Simulation summary

Compound	Symmetry	System	expt.	Theory	Remark	Result
Heusler AlNi2Mn	-	-	-	PET-OMat-S (machine-learned potential)	-	volume per atom 12 Å³/atom
ZrNbPb2O6	P4/mmm	-	-	GGA-PBE	doubtful: it includes the strain energy of another functional's geometry	formation energy -2.2 eV per atom
Bi2Se3	-	2D sheet, in-plane strain: +3%, biaxial	-	LDA	-	conduction band minimum below the vacuum level 5.7 eV
GeSi2O6	C222	-	-	r²SCAN	-	computed band gap 5.4 eV
Sr2TiZrS6	P4/mmm	-	-	GGA-PBEsol	-	theoretical density 3.712 g/cc; average nearest-neighbor distance ⟨d_NN⟩ 2.576 angstrom; lattice constant a 4.853 angstrom; c 9.622 angstrom; ⟨d⟩ from the S site to its 2 NNs 2.420 angstrom
CdBa3F8	Pm	-	-	GGA-PBEsol	-	computed smallest valence-to-conduction band gap at the same k-point 4.766 eV
CuK3Cs2O2Te	P-4m2	-	-	GGA-PBEsol	doubtful	hole conductivity effective mass (directional harmonic mean) 1.974 m₀
BiCuO2	P3m1	-	-	PBE+D3	-	minimum optical phonon frequency ω_min at the Γ point (imaginary modes negative) -174.1 cm-1
SnGeSi2O8	P3	2 GPa	-	r²SCAN+D3(BJ)	doubtful	hole conductivity effective mass (directional harmonic mean) 2.364 m₀
VCuRbN2	P-4m2	-	-	r²SCAN	-	DOS within ~0.2 eV of E_F 0.263 states/eV per atom; spin polarization P close to the Fermi level 97.16 %; maximum site-projected spin moment 1.096 μB
sinoite (Si2N2O)	-	+1% [100] uniaxial strain	-	PET-OMat-S (machine-learned potential)	-	strain energy 1.002 meV/atom; uniaxial stress σ (positive in tension) 2.700 GPa
Fe2SbTe	P-6m2	-	-	GGA-PBEsol	-	volume per atom 17 Å³/atom
berndtite (SnS2)	P-3m1	under biaxial strain of +0.8% in the (0001) plane	unstrained SnS2 (P-3m1): static permittivity = 6.2 (along c, infrared reflectivity)	PBE+D3(BJ)	-	low-frequency dielectric constant 16
Sn2GeN4	P21/m	-	-	GGA-PBEsol	-	arithmetic mean of the Voigt and Reuss shear moduli 41.05 GPa; E_VRH 111.9 GPa; ν_H 0.363; empirically predicted hardness H_V 6.198 GPa; longitudinal wave velocity of the polycrystalline aggregate 5.771 km/s
NbS2	-	2D sheet	-	CHGNet 0.3.0 (machine-learned potential)	-	minimum optical phonon frequency ω_min at the Γ point (imaginary modes negative) 66.64 cm-1
SnLa2Li2Si2	Cmc21	-	-	HSE06+D3(BJ)	-	computed band gap 0.0 eV
WNb	Cmmm	-	-	GGA-PBE	-	lattice constant a 3.229 angstrom; lattice constant b 4.554 angstrom; c 4.605 angstrom; theoretical density 13.57 g/cc; average nearest-neighbor distance ⟨d_NN⟩ 2.791 angstrom; minimum first-shell coordination distance d_min of Nb 2.791 angstrom
AlIn2YO6	R3	-	-	GGA-PBEsol	-	K_0 163 GPa
WTiCN	R3m	3 GPa	-	WC	-	DOS within ~0.2 eV of E_F 0.334 states/eV per atom; mean magnitude of the group velocity on the Fermi surface 6.292 10⁵ m/s
Zn2Ca2S3Se	P3m1	-	-	GGA-PBE	-	m_e* 0.22 m₀
InSc5N6	C2/m	-	-	RPBE	-	m_e* 0.27 m₀
InBeN	P21/c	-	-	GGA-PBEsol	-	elastic-constant Debye temperature T_D 415.7 K
GeSi4C5	I-4m2	cell parameters taken from PbSi4C5	-	GGA-PBEsol	-	K_0 147 GPa
FeLaO3	R-3c	magnetic ordering: ferromagnetic	FeLaO3 (orthorhombic perovskite, Pnma): saturation moment per atom = 0.0088 μB (single crystal, in a saturating field, weak ferromagnetic moment of canted antiferromagnet)	WC	-	net spin moment 0.6 μB per atom